Simulation summary

Formula & Space group & Case & Method & Remark & Result \\
\hline
4-cation-layer unsupported (101) slab of anatase TiO2 (space group I41/amd) & - & 2×1 cell, with 1 NH3 taken up on each face per 39 Å² cell & one-shot HSE06 on r2SCAN+rVV10 orbitals and geometries & not checked against measurements & surface energy γ (mean of both faces, relative to the crystal and free NH3 at 0 K) 0.20 J/m^2; [E(slab + n NH3) − E(bare slab) − n E(NH3)]/n -0.909 eV \\
NiSi & Pnma & (110) surface plane, outer planes as cut: Si/Si/Ni2/Si at depths of 0.0/0.4/0.9/1.4 Å, axes: 5.2 × 3.4 × 5.6 Å & r2SCAN+rVV10//rev-vdW-DF2 & not checked against measurements & surface energy γ (at mid-range chemical potentials) 2.01 J/m^2 \\
freestanding (001)-oriented monoclinic Hf0.5Zr0.5O2 (P21/c) thin film with a thickness of 6 cation layers & - & Hf and Zr in alternate planes, at -3% biaxial strain, bare & PBEsol on r2SCAN+rVV10 geometries & not checked against measurements & surface energy γ (mean of both faces, relative to the equally strained crystal) 1.47 J/m^2; total energy referenced to the zero-strain bulk monoclinic phase (space group P21/c) 461.9 meV per cation; ΔE_bulk of the parent crystal at the same strain vs. the strain-free m-phase (P21/c) 78.2 meV per cation; abs(E_vac(top face) − E_vac(bottom face)) 0.10 eV \\
a free-standing (211) film of 5 cation layers cut from antipolar orthorhombic (Pbca) ZrO2 & - & indexed on a 10.1 × 5.3 × 5.1 Å cell, in-plane lattice relaxed, with areas as cut, bare & r2SCAN on r2SCAN+rVV10 geometries & not checked against measurements & surface energy γ (mean of both faces) 1.21 J/m^2; ΔE_tot w.r.t. the bulk P21/c phase 384.8 meV per cation; ΔE_bulk of the parent phase relative to the m-phase (P21/c) 39.8 meV per cation; abs(E_vac(top face) − E_vac(bottom face)) 0.00 eV \\
AlRu & Pm-3m & (111) surface plane, outer planes as cut: Al/Ru/Al/Ru at depths of 0.0/0.9/1.7/2.6 Å & r2SCAN+rVV10//rev-vdW-DF2 & not checked against measurements & surface energy γ (at mid-range chemical potentials) 2.87 J/m^2 \\
freestanding (110)-oriented monoclinic HfO2 (P21/c) thin film with a thickness of 7 cation layers & - & bare & r2SCAN+rVV10 & not checked against measurements & surface energy γ (mean of both faces) 2.09 J/m^2; ΔE_tot w.r.t. the bulk P21/c phase 704.9 meV per cation; abs(E_vac(top face) − E_vac(bottom face)) 0.06 eV \\
isolated AlN(0001) slab of 10 cation planes built from the P6_3mc wurtzite phase & - & 2×2 cell, with 3 × (F⁻ added on the positive face and H⁺ added on the negative face) per 33 Å² cell & r2SCAN+rVV10 & not checked against measurements & surface energy γ (mean of both faces, relative to the crystal and free HF at 0 K) 0.06 J/m^2; relative energy (bulk P63mc wurtzite plus free HF at 0 K set to zero) 6.0 meV per cation; reaction energy relative to the bare film per pair of charges added to the surfaces, with uptake of HF (negative if favorable) -5.674 eV \\
Al3V & I4/mmm & (101) surface plane, outer planes as cut: V/Al/Al/Al at depths of 0.0/0.9/1.7/2.6 Å, axes: 3.8 × 3.8 × 8.3 Å & RPBE//rev-vdW-DF2 & not checked against measurements & surface energy γ (at mid-range chemical potentials) 2.52 J/m^2 \\
a free-standing (110) film of 4 cation layers cut from rutile (P42/mnm) SnO2 & - & in-plane lattice relaxed, with areas as cut, bare & PBEsol on r2SCAN+rVV10 geometries & not checked against measurements & surface energy γ (mean of both faces) 1.12 J/m^2; E − E_bulk(rutile, P42/mnm) 374.9 meV per cation; abs(E_vac(top face) − E_vac(bottom face)) 0.00 eV \\
AlCu & C2/m & (001) surface plane, outer planes as cut: Al/Al/Cu2/AlCu at depths of 0.0/0.2/1.5/2.8 Å, axes: 12.1 × 4.1 × 6.9 Å & RPBE//rev-vdW-DF2 & not checked against measurements & surface energy γ (at mid-range chemical potentials) 1.36 J/m^2 \\
NbSi2 & P6_422 & (11-21) surface plane, outer planes as cut: NbSi2/Si/NbSi/Si at depths of 0.0/0.3/0.4/1.8 Å & r2SCAN+rVV10//rev-vdW-DF2 & not checked against measurements & surface energy γ 2.85 J/m^2 \\